Simulation summary

Calculations on an O atom (bonded to 3 Ga; 3.15 Å from the defect) at an O vacancy (charge 0; the missing O was bonded to 2 In and 1 Ga; nearest metals In at 1.8 Å, Ga at 1.8 Å, In at 2.5 Å, Ga at 3.6 Å and Ga at 3.6 Å) in In-Ga-O in the amorphous phase (In:Ga at. ratio 1:2) with r²SCAN (remark: not checked against measurements; a learned potential made the glass; with the core hole its sign may differ) yield a ΔE_B(O 1s, initial state) with respect to the pristine-film O average of 0.04 eV and a ΔE_B(O 1s, initial state) with respect to the same site in the defect-free cell of 0.01 eV.
With harmonic transition-state theory on r²SCAN+rVV10//rev-vdW-DF2, we obtain for the reaction H2* → 2 H* on Al/Co-terminated CoAl(110) precovered with 14.3 Al per nm² (surface cell area 0.91 nm²) (remark: the same calculation in rev-vdW-DF2 missed its lab check on clean surfaces' barriers; the slab's lower magnetic state isn't used) a log10(k_rev/s⁻¹) at 300 °C, per site at unit coverages of -0.4 and a log10 of the fraction of gas-phase collisions with the surface that lead to reaction at 300 °C of -6.7.
With HSE, we obtain for a threefold-coordinated N with a dangling bond (bonded to two Ga and one Al) near SiO2/Al0.25Ga0.75N interfaces on polar Al0.25Ga0.75N faces (0.8 Å into the Al0.25Ga0.75N from interface 2, the N face, (000-1), of Al0.25Ga0.75N against SiO2, total charge 0, reaction: N-H + H′2 → N-H′ + HH′) (remark: one path at one site in one model; not checked against measurements) an IS energy vs. isolated neutral passivated site + H2(g) of 0.01 eV, a saddle-point energy measured from the neutral passivated site and a gas-phase H2 molecule at infinite separation of 2.25 eV and an energy of the final configuration relative to an isolated uncharged passivated centre and one H2 molecule in vacuum of 0.01 eV.
With r²SCAN, we obtain for the aluminum-hydrogen pair (Al_Si–H_i) in α-quartz SiO2 (P3221) (spin state with total moment 1 μB for defect charge +1 and 0 μB for defect charge 0) (remark: one charge would lose its carrier to a band; depends on the cell's size; such energies were too low in their lab check) an E_em for electron capture at q = +1 (vertical, if radiative) of 6.26 eV and a vertical optical ionization energy, hole to the valence band, initial charge state +1 of 0.34 eV.
With r²SCAN+rVV10, we obtain for Hf(NEtMe)4 adsorbed on Si0.5Ge0.5(100), with OH on each dimer's Si and H on its Ge, on alternate sides of the row (coverage 0.41 per nm², reacted: HfC12H33N4 (with H from the surface, on O)) (remark: not checked against measurements; one random arrangement of the alloy; other products may be lower) an adsorption energy of the reacted state relative to the gas-phase molecule (negative if exothermic) of -2.34 eV.
With HSE06-D3(BJ)//r²SCAN+rVV10, we obtain for the etch step (*C)2(*CH)CH + HCl(g) → (*C)2CHCl + *CH2 (HCl breaking the C-C dimer bond) on diamond(100)-(2×1), with one H on each dimer atom (1.01 nm² cell) (remark: its k-points omit Γ, so the gap may be too wide) a theoretical initial thin-slab band gap including surface states of 4.62 eV, an E_HOMO (slab, before reaction, vs. vacuum) of -5.11 eV, a lowest unoccupied level of the slab relative to the vacuum level before reaction of -0.49 eV and a theoretical E_g of the thin slab with adsorbed products, surface states included of 4.63 eV.
With DD-RSH-CAM, we obtain for a germanium-for-molybdenum substitution in 2H-MoTe2 (P63/mmc) (remark: a charge may not be stable) a transition level ε(-/2-) measured from the VBM of 1.05 eV and a transition level ε(-/2-) measured down from the CBM of 0.09 eV.
With r²SCAN on HSE06 geometries, we obtain for the strontium-vacancy pair (Sr_Hf–V_O) in monoclinic HfO2 (charge -1, spin 1/2, on the O site with 3 Hf at a mean 2.08 Å, about C1 symmetry, nucleus: O with 3 Hf at 2.05 to 2.16 Å, 3.72 Å from the atom with the most spin) a ¹⁷O quadrupole coupling constant of 1.38 MHz and a spin-up minus spin-down electron count in the atom's Voronoi cell of 0.040 electrons.
Calculations on a shorted Al0.86Sc0.14N thin-film capacitor (wurtzite structure, (0001) orientation) with WN(0001) electrodes terminated by nitrogen (8 cation planes, zigzag-chain ordered alloy of the minority cation, NiAs-type WN clamped to the film's in-plane lattice parameter, abrupt single-domain supercell, planes numbered from the interface facing the tail of P) with r²SCAN+rVV10 (remark: not checked against measurements; an electrode reconstructed) yield a cation ⟨q_Bader⟩ in cation layer 1 of 2.33 e, a cation ⟨q_Bader⟩ in cation layer 2 of 2.32 e, a cation ⟨q_Bader⟩ in cation layer 3 of 2.32 e, a cation ⟨q_Bader⟩ in cation layer 4 of 2.32 e, a cation ⟨q_Bader⟩ in cation layer 5 of 2.32 e and a cation ⟨q_Bader⟩ in cation layer 6 of 2.32 e.
Calculations on the reaction Sn(CF3COO)3* + CF3COOH(g) → Sn(CF3COO)4* + H* (on O) at a top Sn atom (originally bonded to 5 O) on uncovered (110) surface of SnO2 in the rutile structure (1.29 nm² surface cell) with HSE06-D3(BJ)//r²SCAN+rVV10 (remark: not checked against measurements; a state may be metastable; crowded by its periodic images; sensitive to the slab's thickness) yield a reaction energy of the ligand's uptake of -0.40 eV.
With DD-r²SCAN + one-dimensional multiphonon theory with HSE06 coupling, we obtain for the titanium-vacancy pair (Ti_Si–V_N) in beta-Si3N4 (P63/m) (N site with 3 Si ligands, mean bond length 1.74 Å, net spin moment 1 μB when the charge is -2 and 2 μB when it is -3) (remark: the spin is unsure; the repulsion is overstated; such values missed their lab check badly, and real capture can be far faster) an electron-capture cross section of the -2 charge state at 300 K, direct multiphonon process of 1.7e-20 cm².
Calculations on the aqueous cleavage of the Ge-O bond of GeH(GeH3)2-OH (a cluster model of germanium) by acid hydrolysis with H3O⁺ (associative pathway, 3 additional explicit waters, etchant concentration 1 mol/L) with ωB97M-V/SMD//B3LYP-D4 (remark: this method missed its lab check; the change with temperature is unreliable; rough, as its top isn't a saddle) yield an activation free energy at 80 °C (largest rise from the reactants or any earlier minimum) of 35.1 kJ/mol, a lg(k/s⁻¹) per bond from Eyring theory at 80 °C and c(etchant) = 1 mol/L of 7.7, an activation free energy at 160 °C (largest rise from the reactants or any earlier minimum) of 49.2 kJ/mol and a lg(k/s⁻¹) per bond from Eyring theory at 160 °C and c(etchant) = 1 mol/L of 7.0.
With HSE, we obtain for tin substituting for zinc near the interface of amorphous Al2O3 on amorphous InGaZn4O7 (7.0 Å into the amorphous InGaZn4O7 from interface 2, at a site bonded to 4 O, Fermi level at the VBM of amorphous InGaZn4O7, against grey Sn and hcp Zn) (remark: one site in one model; a hybrid's energy for a metal is a doubtful reference; not checked against measurements) an E_form(q = +2) of -4.14 eV.
With transition-state theory on RPBE//r²SCAN+rVV10, we obtain for the reaction O-H* + ZrCp(NMe2)3 → O-Zr(C5H5)(NMe2)2* + HNMe2 (first ligand exchange) on chlorinated α-Al2O3(0001), with 5.1 terminal Cl and 5.1 bridging OH per nm² (1.37 nm² surface cell) (remark: r2SCAN+rVV10 missed its lab check on barriers; a higher saddle may lie on the way; a lower path may exist; the saddle covers only a later part of the step) a common logarithm of the rate constant in s⁻¹ for going from an intermediate over the barrier at 100 °C of -69.3, a common logarithm of the rate constant in s⁻¹ for going from an intermediate over the barrier at 200 °C of -51.9, a common logarithm of the rate constant in s⁻¹ for going from an intermediate over the barrier at 300 °C of -40.6 and a common logarithm of the rate constant in s⁻¹ for going from an intermediate over the barrier at 400 °C of -32.6.
Calculations on the aqueous cleavage of the Si-Ge bond of SiH-Ge at a corner of a ten-atom cage cut from silicon and capped with H, as on a (111) face, with Si elsewhere (a cluster model of SiGe) by HF2⁻ (associative pathway, 3 additional explicit waters, etchant concentration 1 mol/L) with ωB97M-V/SMD//B3LYP-D4 (remark: this method missed its lab check; rough, as its top isn't a saddle; ωB97M-V's barriers for Ge and SiGe are far above those from measured etch rates) yield an activation free energy at 25 °C (largest rise from the reactants or any earlier minimum) of 87.4 kJ/mol, a lg(k/s⁻¹) per bond from Eyring theory at 25 °C and c(etchant) = 1 mol/L of -2.5 and a log_10 of the second-order transition-state theory rate constant per bond in M⁻¹ s⁻¹ (25 °C, dilute limit) of -2.5.
With r²SCAN, we obtain for a Zn atom (bonded to 4 O at 1.89 to 2.07 Å) in Ga-Zn-O in the amorphous phase (Ga:Zn at. ratio 1:1) (defect-free quenched configuration #6) (remark: such values missed their lab check; a learned potential made the glass) a QCC C_Q for Zn-67 of -23.3 MHz and an electric field gradient asymmetry parameter of 0.20.
With optB88-vdW//rev-vdW-DF2, we obtain for NH2 on Ru(0001) with 9.8 preadsorbed CO per nm² (surface cell area 1.02 nm²) (remark: the same calculation in rev-vdW-DF2 missed its lab check on clean surfaces) a formation energy w.r.t. NH3(g) + H2(g) of -0.72 eV and a change in adsorbate binding energy from the clean surface (positive = weakened, negative = strengthened) of 0.02 eV.
With r²SCAN, we obtain for wurtzite AlN with Ca on 8.33% of the cation sites and Sn on 8.33% of the cation sites (stress-free, one quasi-random Al40Ca4Sn4N48 cell, lowest unconstrained path found for polarization reversal in 48 formula units) (remark: not checked against measurements) a switching barrier E_b of 74.9 meV per formula unit.
With r²SCAN, we obtain for Mg solute at the Σ5(310)[001] STGB in fcc Rh (solute coverage of one atom per 0.91 nm²) (remark: only its sign was checked against measurements) a free-surface minus interface segregation energy per solute atom (Rice-Wang, negative = embrittling), with the most stable site on either fracture surface of -0.69 eV and a ΔW_sep (solute at its lowest-energy fracture-surface site) of -0.12 J/m^2.
Calculations on an ordered monolayer of the carboxylic acid C11H5F17O2 (R-COOH → RCOO* + H*, R = 1H,1H,2H,2H-perfluorodecyl, H* on a surface anion) on bare hexagonal La2O3(0001) with optB88-vdW on rev-vdW-DF2 geometries (remark: this kind of calculation missed its lab check; at one density or more, includes a rearrangement of the surface) yield a surface coverage that minimizes the energy per molecule (out of 2.49, 2.99 and 3.74) of 3.74 molecules/nm².
Calculations on the etch step (*Ge)GeF3 + HCl(g) → *GeH + GeClF3(g) (HCl breaking the last Ge-Ge back bond; once the site has reacted with 2 HF) on Ge(111):H (1 H per top Ge) (1.25 nm² surface cell) with r²SCAN+rVV10 (remark: may include the relief of strain in an etched pit) yield a change in outward dipole moment per cell after the reaction step and removal of any gaseous product, relative to the surface before the step of 0.51 e Å.
With r²SCAN, we obtain for an In atom (bonded to 5 O; 3.91 Å from the defect) at an O vacancy holding one H (charge -1; as H on metal; the missing O was bonded to 3 In and 1 Ga; nearest metals Ga at 1.8 Å, In at 2.2 Å, In at 2.4 Å, In at 2.5 Å and Ga at 3.4 Å) in amorphous In-Ga-Zn oxide (In:Ga:Zn = 2:1:2) (remark: not checked against measurements; a learned potential made the glass; it may ionize in a larger cell; metals trap two of the electrons, and in HSE06 such forms are almost never as stable as charge +1; without the cell's charged background, about 0.2 eV higher per unit of positive charge; with the core hole its sign may differ) a ΔE_B(In 1s, initial state) with respect to the pristine-film In average of -0.31 eV and a ΔE_B(In 1s, initial state) with respect to the same site in the defect-free cell of -0.29 eV.
Calculations on the aqueous cleavage of the Si-O bond of SiH2(SiH3)-OH (a cluster model of silicon) by water (helped by H3PO4) (associative pathway, 3 additional explicit waters, etchant concentration 1 mol/L) with B3LYP-D4/C-PCM (remark: this method missed its lab check) yield a Gibbs free energy increase at 25 °C between the two points that define the ωB97M-V barrier of 59.3 kJ/mol.
With HSE06 ΔSCF, we obtain for an O atom (bonded to 2 Si at 1.59 to 1.74 Å with an angle of 128°; 2.2 Å from the defect's centre; 4.0 Å into the amorphous SiO2 from the interface) at interstitial H (charge -1; 3.5 Å into the amorphous SiO2 from the interface) in a stack of nitrided SiO2/4H-SiC(11-20) (remark: atoms' shifts narrowly missed their lab check; one small model of the interface) a ΔE_B(O 1s) referenced to the average line position inside the a-SiO2 layer without the defect of -2.34 eV.